Calculated properties

Q: What does r²SCAN on r²SCAN+rVV10 geometries give for the reaction Si-N + HF → Si-F + H-N of one molecule with one Si-N bond in silicon-rich hydrogenated amorphous silicon nitride (SiN:H) with 13% H (modelled as Si52N56H16) (at one 1.71 Å bond picked as typical, with the attacked Si bonded to 1 H and 3 N, and the leaving N to 3 Si at angles of 115° and 118° to the bond) (remark: not checked against measurements; the glass is a bond-switching model)?
A: The insertion energy of the intact molecule from the gas phase to a site beside the bond in the empty glass is 0.09 eV.

Task: estimate the PBE0-D3(BJ) on r²SCAN+rVV10 geometries result for the reaction Y-O + H2O → Y-OH + H-O of one molecule with one Y-O bond in amorphous Y2Si2O7 (at one 2.32 Å bond picked for a low transition state, with the attacked Y bonded to 8 O, and the leaving O to 1 Si and 2 Y at angles of 100° and 163° to the bond) (remark: not checked against measurements; a learned potential made the glass; other bonds change too; the search is unsure in glasses with a metal).
Answer: insertion energy of the intact molecule from the gas phase to a site beside the bond in the empty glass -1.63 eV

Q: What does r²SCAN+rVV10 give for the reaction La-O + H2O → La-OH + H-O of one molecule with one La-O bond in a-La2Si2O7 (one reaction site selected for a low transition state, bond length 2.75 Å, 8 O on the attacked La, 1 Si and 2 La on the leaving O, angles to that bond at O of 92° and 98°) (remark: not checked against measurements; a learned potential made the glass; other bonds change too; the search is unsure in glasses with a metal)?
A: The insertion energy of the intact molecule from the gas phase to a site beside the bond in the empty glass is -0.93 eV.

Q: What does rev-vdW-DF2 on r²SCAN+rVV10 geometries give for the reaction Si-Si + H2O → Si-OH + H-Si of one molecule with one Si-Si bond in hydrogenated amorphous silicon carbide (SiC:H) with 42% H (modelled as Si40C44H60) (at one 2.4 Å bond picked as typical, with the attacked Si bonded to 1 H, 1 C and 2 Si, and the leaving Si to 3 C and 1 Si at angles of 89°, 111° and 119° to the bond) (remark: not checked against measurements; the glass is a bond-switching model)?
A: The insertion energy of the intact molecule from the gas phase to a site beside the bond in the empty glass is -0.43 eV.

Q: What does r²SCAN on r²SCAN+rVV10 geometries give for the reaction Si-O + H2O → Si-OH + H-O of one molecule with one Si-O bond in amorphous SiO2 with one OH group to six Si (modelled as Si36O75H6) (at one 1.62 Å bond picked as typical, with the attacked Si bonded to 4 O, and the leaving O to 2 Si at an angle of 142° to the bond) (remark: not checked against measurements; the glass is a bond-switching model)?
A: The insertion energy of the intact molecule from the gas phase to a site beside the bond in the empty glass is -0.57 eV.

Q: What does PBE0-D3(BJ) on r²SCAN+rVV10 geometries give for the reaction In-O + H2O → In-OH + H-O of one molecule with one In-O bond in a-InGaZnO4 (one reaction site selected for a low transition state, bond length 2.13 Å, 5 O on the attacked In, 1 Ga and 2 In on the leaving O, angles to that bond at O of 94° and 120°) (remark: not checked against measurements; a learned potential made the glass; other bonds change too; the search is unsure in glasses with a metal)?
A: The insertion energy of the intact molecule from the gas phase to a site beside the bond in the empty glass is -0.62 eV.

Task: estimate the PBE0-D3(BJ) on r²SCAN+rVV10 geometries result for the reaction Si-H + NH3 → Si-NH2 + H2 of one molecule with one Si-H bond in amorphous SiCN:H with a hydrogen content of 39 at.% (simulation cell Si36N22C28H54) (for one typical Si–H bond of length 1.47 Å, with Si bound to 1 H and 3 N and the departing H bound to 1 Si) (remark: not checked against measurements; the glass is a bond-switching model).
Answer: insertion energy of the intact molecule from the gas phase to a site beside the bond in the empty glass -0.44 eV

Q: What does r²SCAN on r²SCAN+rVV10 geometries give for the reaction Si-N + HF → Si-F + H-N of one molecule with one Si-N bond in a-Si3N4 (for one 1.78 Å Si–N bond chosen for its low-energy transition state, attacked Si coordinated by 4 N, leaving N by 3 Si, Si–N–Si angles 116° and 125° to that bond) (remark: not checked against measurements; a learned potential made the glass)?
A: The insertion energy of the intact molecule from the gas phase to a site beside the bond in the empty glass is 0.31 eV.

Q: What does rev-vdW-DF2 on r²SCAN+rVV10 geometries give for the reaction B-C + NH3 → B-NH2 + H-C of one molecule with one B-C bond in amorphous Si28B24N54C8H10 cell representing SiBCN with 8 at.% H (scissile bond 1.72 Å, one site picked for a low-lying TS, B reaction center bound to 1 N and 2 C, departing C bound to 4 B at 87°, 109° and 119° from the scissile bond) (remark: not checked against measurements; the glass is a bond-switching model; this glass's gap and easiest reactions may be those of defects)?
A: The insertion energy of the intact molecule from the gas phase to a site beside the bond in the empty glass is -1.21 eV.

Q: What does PBE0-D3(BJ) on r²SCAN+rVV10 geometries give for the reaction Mg-O + H2O → Mg-OH + H-O of one molecule with one Mg-O bond in amorphous MgAl2O4 (at one 2.08 Å bond picked as typical, with the attacked Mg bonded to 5 O, and the leaving O to 1 Al and 3 Mg at angles of 89°, 109° and 128° to the bond) (remark: not checked against measurements; a learned potential made the glass; other bonds change too; the search is unsure in glasses with a metal)?
A: The insertion energy of the intact molecule from the gas phase to a site beside the bond in the empty glass is 0.38 eV.

Q: What does r²SCAN on r²SCAN+rVV10 geometries give for the reaction Si-O + H2O → Si-OH + H-O of one molecule with one Si-O bond in densified a-SiO2 (for one 1.62 Å Si–O bond chosen for its low-energy transition state, attacked Si coordinated by 4 O, leaving O by 2 Si, Si–O–Si angle 138°) (remark: not checked against measurements; the glass is a bond-switching model)?
A: The insertion energy of the intact molecule from the gas phase to a site beside the bond in the empty glass is -0.28 eV.

Q: What does rev-vdW-DF2 on r²SCAN+rVV10 geometries give for the reaction La-O + NH3 → La-NH2 + H-O of one molecule with one La-O bond in a-LaAlO3 (at a representative 2.59 Å La–O bond, with the attacked La coordinated by 7 O, and the leaving O by 1 Al and 3 La at 92°, 99° and 102° to that bond) (remark: not checked against measurements; a learned potential made the glass; other bonds change too; the search is unsure in glasses with a metal)?
A: The insertion energy of the intact molecule from the gas phase to a site beside the bond in the empty glass is 0.41 eV.